HfZrGe₂O₈ (I4̄)
functional: PBEsol
electron effective mass: 0.77 electron masses

Ga₃P₂As(010) surface (Imm2), 11.8 Å film
functional: HSE06@PBE
electron affinity: 3.88 eV